Simulation summary

Na2InBiIBr5 (P1) was studied in DFT-PBEsol, where its lowest ω_opt(Γ) (< 0 if imaginary) equals 32.29 cm⁻¹, its average ε∞ equals 4.801 and its directionally averaged long-wavelength refractive index equals 2.191.
Within r²SCAN+D3(BJ)-ATM, RbAuF6 (R-3) is found to have a harmonic average of the effective mass of holes over crystal directions of 4.525 m_e.
Within DFT-PBEsol, ordered Mg0.5Zn0.5S (P-4m2) is found to have a formation energy of -1.1 eV atom⁻¹.
ordered FeNi2Mg0.5Hg0.5N (I4/mmm) was studied in MACE-MPA-0 (machine-learned potential), where its formation energy equals -0.1 eV atom⁻¹.
Within DFT-r2SCAN, Mg2LaTaSe6 (R-3) is found to have a harmonic average of the effective mass of holes over crystal directions of 0.280 m_e.
ordered Ti0.5Hf0.5S1.5Se0.5 (P3m1) was studied in MGGAC, where its harmonic average of the effective mass of holes over crystal directions equals 0.235 m_e.
Within DFT-PBEsol, NbP4 (C2/c) is found to have a ρ(300 K) of 30 uOhm cm.
Within MACE-MPA-0 (machine-learned potential), TiMoSi2 (Immm) is found to have a compression modulus of 210 GPa.
NiAu2Zn (I-4m2) was studied in WC (remark: doubtful: it includes the strain energy of another functional's geometry), where its formation energy equals -0.1 eV atom⁻¹.
ordered Ba0.5Sr1.5MgSb2 (Cm) was studied in DFT-r2SCAN, where its formation energy equals -1.1 eV atom⁻¹.
Within DFT-r2SCAN, BaMnFeP2 (I-4m2) (remark: doubtful) is found to have a calculated bandgap of 0.0 eV.
Within DFT-PBEsol, Cs2Ni2CoS4 (Fmmm) is found to have a formation energy of -0.8 eV atom⁻¹.